Calculated properties

According to r²SCAN, HgCd₄SeTe₄ (No. 160) has an electron effective mass of 0.05 m_e.
According to r2SCAN+D3(BJ)-ATM, Mg₂Ga₂S₂Se₃ (No. 164) has an electron effective mass of 0.17 m_e.
At the GGA-PBEsol level, hafnium niobium aluminum carbide (Hf₂NbAlC₄) (No. 47) (using the Hf₂ZrAlC₄ cell parameters) shows a mean distance to the nearest neighbour of 2.265 Å and a mean distance from the Nb site to its 6 nearest neighbours of 2.266 Å.
At the HSE level, the Au-In-Pd compound AuInPd₂ (No. 99) shows a lowest optical phonon at the zone centre (negative if imaginary) of 86.94 cm⁻¹.
According to PET-MAD-S 1.6 (machine-learned potential), Cu₆SnMoSe₄S₄ (No. 44) has a formation energy of -0.4 eV/atom.
According to PET-OMAD-S+D3(BJ) (machine-learned potential), beta-digallium triselenide (+0.8% isotropic strain within the (001) plane) has an energy relative to the unstrained cell of 0.799 meV/atom and a mean in-plane stress, positive in tension of 0.692 GPa.
At the BEEF-vdW level, the Mg-Pd compound Mg₂Pd (No. 139) shows a density of states within about 0.2 eV of the Fermi level of 0.377 states/eV per atom and a mean Fermi velocity of 8.872 10⁵ m/s.
At the GGA-PBEsol level, the Li-Ba-Bi compound Li₄BaBi₂ (No. 166) shows a lowest optical phonon at the zone centre (negative if imaginary) of 46.14 cm⁻¹, a mean lattice thermal conductivity at 300 K of 2.600 W/(m K), a lattice thermal conductivity across the c axis at 300 K of 3.025 W/(m K), a lattice thermal conductivity along the c axis at 300 K of 1.751 W/(m K) and a mean lattice thermal conductivity at 300 K with a single isotope of each element of 2.610 W/(m K).
According to GGA-PBEsol, Sc₂GeSe₄ (No. 227) (remark: without LO-TO splitting) has a highest zone-center phonon of 274 cm-1.
According to MACE-MPA-0 (machine-learned potential), indium gallium phosphide (In₄GaP₅) (No. 82) (-4.5% uniaxial strain parallel to [100]) has a volume of 25 Å³/atom.
According to r²SCAN, W₂Nb₂CN (No. 156) has a density of states within about 0.2 eV of the Fermi level of 0.478 states/eV per atom.
At the WC level, cesium palladium selenide (Cs₂PdSe₂) (No. 71) shows a volume of 31 Å³/atom.
According to HSE, indium gallium phosphide (InGa₄P₅) (No. 119) has a formation energy of -0.5 eV/atom.
According to GFN1-xTB (tight binding), B₃GaN₄ (No. 156) has a lowest optical phonon at the zone centre (negative if imaginary) of 152.1 cm⁻¹.
According to GGA-PBEsol, GaPS₂Se₂ (No. 5) has a lowest optical phonon at the zone centre (negative if imaginary) of 53.68 cm⁻¹, a mean electronic relative permittivity of 6.878 and a long-wavelength refractive index (mean over directions) of 2.623.
At the HSE level, barium magnesium platinum silicide (BaMg₂PtSi) (No. 107) shows a lowest optical phonon at the zone centre (negative if imaginary) of 83.66 cm⁻¹.
At the LDA level, the Ti-Ir-Co compound TiIrCo₄ (No. 216) shows a magnetic moment of 0.9 μB/atom.
At the r²SCAN level, FeCo4 (I4/m) shows a volume of 11 Å³/atom.
At the r²SCAN level, molybdenum zinc carbide (Mo₂ZnC) (No. 187) shows a resistivity times mean free path, ρλ (in the basal plane) of 15.54 10⁻¹⁶ Ω m² and a resistivity times mean free path, ρλ (along c) of 30.83 10⁻¹⁶ Ω m².
According to HSE, ErTeF (No. 129) has a density of states within about 0.2 eV of the Fermi level of 1.417 states/eV per atom, a spin polarisation near the Fermi level of -69.92 % and a largest spin moment on one atom of 2.535 μB.
According to r²SCAN, MgHg4S5 (R3m) has a volume of 25 Å³/atom.
According to HSE, potassium chloride (KCl₂) (No. 12) has a calculated band gap of 4.2 eV.
At the r2SCAN+D3(BJ) level, Ag2HfBr4Cl2 (C2/m) shows a highest zone-centre vibration of the computed cell of 287.6 cm⁻¹ and an energy of mixing from Ag2HfCl6 and Ag2HfBr6 in the P-31m structure of -2.805 meV/atom.
According to GGA-PBEsol, indium aluminum nitride (InAlN₂) (No. 115) (P = 6 GPa) has a change in volume of -3.297 %.
At the HSE level, beta-BaZrP₂O₈ shows a lattice constant a of 5.273 Å, a lattice constant c of 7.603 Å, a density of 3.795 g/cm³ and a mean distance to the nearest neighbour of 1.691 Å.
At the GGA-PBEsol level, CaMgPH (No. 166) shows a volume of 18 Å³/atom.
At the r²SCAN level, the Ti-Rh-Cu-Al compound TiRhCuAl (No. 216) shows a formation energy of -0.7 eV/atom.
According to revM06, HgF (mercury(I) fluoride) (No. 139) (P = 4 GPa) has a calculated smallest direct gap of 5.209 eV.
At the GGA-PBEsol level, Cd₄S₂SeTe (No. 160) (+1.5% uniaxial strain parallel to [11̄00]) shows a lowest optical phonon at the zone centre (negative if imaginary) of 23.81 cm⁻¹.
According to rigid-ion Morse (force field), ZnGeO₃ (zinc metagermanate) (No. 38) (remark: without LO-TO splitting) has a highest zone-center phonon of 924 cm-1.
At the HISS level, magnesium cobalt germanide (MgCoGe) (No. 129) (-0.75% isotropic strain within the (001) plane) (remark: without LO-TO splitting) shows a highest zone-center phonon of 326 cm-1.
According to SevenNet-l3i5 (machine-learned potential), Sb3As (R-3m) has a volume of 30 Å³/atom.